We ran rev-vdW-DF2//r2SCAN+rVV10 on the reaction [C4H9O3Si]H* + RuO4 → [C4H9O3Si]RuO3(OH)* at a full inhibitor layer of butyltrihydroxysilane (bound by Si(nBu)(OH)3 → SiC4H11O3* + ½ H2; 5.1 per nm²), less one molecule per cell, on bare (0001) face of ruthenium (1.57 nm² cell) (remark: not checked against measurements; the reference layer relaxed to a lower form; the top may be a constrained point on the way into the layer) and found that its transition-state energy (relative to the separated reactants) is -2.03 eV. When the reaction O-H* + Ru(tmm)(CO)3 → O-Ru(CO)3(tmm·H)* (Ru(tmm)(CO)3 = tricarbonyl(trimethylenemethane)ruthenium) at a full inhibitor layer of butanethiol (bound by BuSH + OH* → C4H9S* + H2O; 5.7 per nm²), less one molecule per cell, on model of the native oxide film on cobalt, wurtzite CoO(0001) with bridging OH at a surface density of 5.7 nm⁻² (1.40 nm² cell) is calculated with rev-vdW-DF2//r2SCAN+rVV10 (remark: not checked against measurements; a higher saddle may lie on the way; from a constrained structure, not a true saddle; this method nearly closes the oxide's gap), the transition-state energy (relative to the separated reactants) is 2.91 eV, the activation barrier (from the adsorbed state) is 3.32 eV and the shift of the transition-state energy by the inhibitor (inhibited less uninhibited surface, each at its best site) is 2.47 eV.